Compound, Symmetry, Case, Functional, Remark, Result
GeSb2SeTe3, -, "sheet, +1.2% biaxial strain in its plane", PW91, -, calculated smallest direct gap 0.471 eV
GeBi4Te7, P-3m1, +3% biaxial strain in the (0001) plane, rev-vdW-DF2, -, strain normal to the (0001) plane -3.316 %
Cd3Se2Te, P3m1, P3m1 order with 17% unlike pairs, r2SCAN, -, formation energy -0.67 eV per atom
β-In2Se3, R-3m, -, r2SCAN+rVV10, doubtful, density of states within about 0.2 eV of the Fermi level 0.052 states/eV per atom
NbTa2O6, P-3m1, -, r2SCAN, -, lowest optical phonon at the zone centre (negative if imaginary) -278.0 cm⁻¹
ZnHgSSe, Pmm2, +1.5% biaxial strain in the (001) plane, SCAN, -, volume 24.2 Å³ per atom
CsSnCl3, Pm-3m, on the lattice of CsGeCl3, PET-OMat-S (machine-learned potential), -, bulk modulus 43 GPa
cubic Laves phase MgZn2, -, "-3% biaxial strain in the (001) plane, other dimensions held", PET-OMAD-S (machine-learned potential), -, "energy relative to the unstrained cell 15.16 meV/atom; mean in-plane stress, positive in tension -5.480 GPa"